Calculated properties

PbPa2NpO8 (I-4m2); DFT-r2SCAN; enthalpy of formation: -3.38 eV atom⁻¹
La2PtAu3Ge4 (P-4m2); DFT-r2SCAN; enthalpy of formation: -0.71 eV atom⁻¹
Ag2Br3 (C2/m); r²SCAN+rVV10; enthalpy of formation: -0.37 eV atom⁻¹
Pd8InBi2 (Immm); DFT-r2SCAN; enthalpy of formation: -0.33 eV atom⁻¹
Co2ZnGe (P4/mmm); DFT-r2SCAN; enthalpy of formation: 0.00 eV atom⁻¹
IrSi2 (Cmce); DFT-r2SCAN; enthalpy of formation: -0.52 eV atom⁻¹
Ca3Cu2Zn9 (Immm); DFT-r2SCAN; enthalpy of formation: -0.24 eV atom⁻¹
LaUO4 (R-3m); r²SCAN+U; enthalpy of formation: -3.76 eV atom⁻¹
K3Si(NO3)F6 (P63/mmc); DFT-r2SCAN; enthalpy of formation: -2.58 eV atom⁻¹
Y2AcIn3Te6 (C2/m); r²SCAN+rVV10; enthalpy of formation: -1.16 eV atom⁻¹
Tl4OBrCl (P21/m); r²SCAN+rVV10; enthalpy of formation: -0.88 eV atom⁻¹
Ce2ThN3 (P-3m1); DFT-r2SCAN; enthalpy of formation: -1.72 eV atom⁻¹
Ga3Bi2 (R-3c); r²SCAN+rVV10; enthalpy of formation: 0.18 eV atom⁻¹
Sr2Pt2Sn (C2/c); DFT-r2SCAN; enthalpy of formation: -0.96 eV atom⁻¹
LaRhGeSi2 (I4mm); DFT-r2SCAN; enthalpy of formation: -0.84 eV atom⁻¹
NpGe3 (Pm-3m); DFT-r2SCAN; enthalpy of formation: -0.35 eV atom⁻¹